DFT-PBEsol gives Y2Re4Si2BC [C2/m] (remark: doubtful: the cell and its end members may not have kept one structure) an energy of mixing from YRe2SiC and YRe2SiB in the Cmcm structure of -10.48 meV/atom.